DFT results

organosilicate glass (SiCOH) in porous form (methyl:Si = 2:3, cell formula Si27C18O45H54), one CO molecule, guest in the most stable position of one cell, its centre 2.96 Å from the nearest atom of the empty glass, nearest guest–host pair O–H at 2.93 Å; rev-vdW-DF2 on r²SCAN+rVV10 geometries (remark: not checked against measurements; the glass is a bond-switching model); solution energy (from the free gas, negative if bound): -0.20 eV
Ru interstitial in a-Zn2SiO4, charge +3, Fermi level at the gap centre, ⟨lowest-energy site⟩ averaged over the simulation cells; HSE06 on r²SCAN geometries (remark: not checked against measurements; a learned potential made the glass); solution energy (against a free Ru atom): -4.08 eV
TiAl3 (I4/mmm, No. 139), V_Ti–N complex, 4 Al and 1 Ti around the N atom, energy to form the vacancy counted, N2 gas as the N source, removed Ti placed in a pure Ti reservoir; r²SCAN+rVV10 on rescaled r²SCAN geometries (remark: not checked against measurements); solution energy (without zero-point energy): 1.60 eV; solution energy (with zero-point energy from r2SCAN): 1.61 eV
Ti2AlC (P6_3/mmc, No. 194), point defect O_i, most stable position, O coordination: 3 Al + 2 Ti, O source: O2(g); RPBE on rescaled r²SCAN geometries (remark: not checked against measurements); solution energy (without zero-point energy): -3.29 eV; solution energy (with zero-point energy from r2SCAN): -3.26 eV